DFT (r2SCAN) run on Pd7Ag5 (Pmm2, orthorhombic), neutral silver vacancy (next to 5 Ag and 7 Pd), 36 atoms per supercell finished: mean density of states in a window of roughly ±0.4 eV centred on EF = 0.834 states/eV per atom
hybrid DFT (HSE06) run on MnRu2RhGa2 (C2/m, monoclinic) (remark: not the ground state) finished: mean density of states in a window of roughly ±0.4 eV centred on EF = 0.339 states/eV per atom, spin polarization near the Fermi level = 28.38 %, maximum site-projected spin moment = 4.055 μB
DFT (PBEsol) run on Zr3ZnIn2 (P4/mmm, tetragonal), neutral oxygen at an interstitial site, 24 atoms per supercell finished: mean density of states in a window of roughly ±0.4 eV centred on EF = 0.658 states/eV per atom
DFT (r2SCAN) run on PtNi6Ge (P-6m2, hexagonal), neutral antisite platinum on the nickel sublattice (site 1 of 2), 24 atoms per supercell finished: mean density of states in a window of roughly ±0.4 eV centred on EF = 1.092 states/eV per atom, spin polarization near the Fermi level = -47.78 %, maximum site-projected spin moment = 0.526 μB
revTPSS run on InAlNSb (P3m1, trigonal), neutral antisite antimony on the indium sublattice (3-fold site), 32 atoms per supercell finished: mean density of states in a window of roughly ±0.4 eV centred on EF = 0.194 states/eV per atom
DFT (r2SCAN) run on Ba4Sc3O10 (I4/mmm, tetragonal), neutral oxygen vacancy (site 2 of 4), 34 atoms per supercell finished: mean density of states in a window of roughly ±0.4 eV centred on EF = 0.848 states/eV per atom
DFT (r2SCAN) run on AmCl3 (P63/m) (remark: doubtful: the cells may be in different spin or electronic states, so their differences needn't come from the stated change) finished: mean density of states in a window of roughly ±0.4 eV centred on EF = 1.000 states/eV per atom
MS0 run on ordered SrPt2Ga0.5Al1.5 (C222, orthorhombic), lanthanum incorporated on the strontium sublattice, 1 in every 6 substituted finished: mean density of states in a window of roughly ±0.4 eV centred on EF = 0.502 states/eV per atom
DFT (PBEsol) run on Mg2RhAl3 (R-3m), Ru substituting for Rh, 1 in 4 finished: mean density of states in a window of roughly ±0.4 eV centred on EF = 0.363 states/eV per atom
hybrid DFT (HSE06) run on Mg14MnBi (P-6m2, hexagonal), neutral manganese self-interstitial, 32 atoms per supercell finished: mean density of states in a window of roughly ±0.4 eV centred on EF = 0.384 states/eV per atom, spin polarization near the Fermi level = -13.22 %, total magnetic moment per cell = 12.27 μB, maximum site-projected spin moment = 4.589 μB
DFT (r2SCAN) run on NdTl3 (Pm-3m, cubic) finished: mean density of states in a window of roughly ±0.4 eV centred on EF = 1.359 states/eV per atom, maximum site-projected spin moment = 3.360 μB
DFT (r2SCAN) run on Ba2SrZn2Ga2 (R-3m, rhombohedral), neutral antisite barium on the strontium sublattice, 28 atoms per supercell finished: mean density of states in a window of roughly ±0.4 eV centred on EF = 0.796 states/eV per atom